Computed values

MS1 gives the point defect W<sub>Mo</sub> in RuMoNb<sub>3</sub> (C2/c) (1 in 6) (remark: doubtful: it includes the strain energy of another functional's geometry) a substitution energy E<sub>sub</sub> of 0.27 eV.

r2SCAN gives the point defect Bi<sub>Sn</sub> in Sn<sub>3</sub>Sc<sub>5</sub> (P6<sub>3</sub>/mcm) (1 in 12) a substitution energy E<sub>sub</sub> of 0.08 eV.